Simulation summary

- BaCe2AgS5 (space group I4/mcm): r2SCAN hole mass (in the ab plane) 27 m_e
- KCeSiS4 (space group P21/m): r2SCAN+rVV10 hole mass (along b) 5.7 m_e
- Ni<sub>2</sub>Mn<sub>3</sub>V(PO<sub>4</sub>)<sub>6</sub> (space group P1): r2SCAN+U hole mass (at 2° from the normal to the ac plane) 5.0 m_e, hole mass (at 16° from c) 11 m_e, hole mass (at 16° from a) 16 m_e
- C<sub>2</sub>H<sub>4</sub>N<sub>12</sub> (space group P2<sub>1</sub>/c): r2SCAN+rVV10 hole mass (along b) 10 m_e, hole mass (at 11° from [10−1]) 26 m_e
- Y<sub>7</sub>CoCl<sub>12</sub> (space group R-3): r2SCAN+rVV10 hole mass (in the ab plane) 1.8 m_e, hole mass (along c) 4.4 m_e
- Na2CeMgTe4 (space group P2/m): r2SCAN+rVV10 hole mass (at 8° from the normal to the bc plane) 0.95 m_e, hole mass (at 8° from c) 2.4 m_e, hole mass (along b) 2.6 m_e
- KLiAgF<sub>6</sub> (space group C2): r2SCAN hole mass (at 3° from a) 9.5 m_e, hole mass (along b) 33 m_e
- Sr<sub>2</sub>(OH)<sub>2</sub>ICl (space group P3m1): r2SCAN hole mass (in the ab plane) 1.0 m_e